Formula, Space group, Theory, Shear modulus [GPa], Young modulus [GPa], Poisson's ratio ν, Theoretical density [g/cc], Bulk modulus −V(∂P/∂V) [GPa], Universal anisotropy factor A_U
Nb(AsF6)F4, No. 2, r2SCAN+rVV10, 7.1, 18.4, 0.29, 3.59, 14.0, 1.2
Sr2AuScO6, No. 225, r2SCAN, 89.9, 227, 0.26, 6.59, 158, 0.23
Ba2VO(PO4)2, C2/c, r2SCAN+U, 31.3, 79.4, 0.27, 4.12, 56.0, 0.61
CaGaGe, P63/mmc, r2SCAN, 38.7, 93.9, 0.21, 4.56, 50.7, 0.76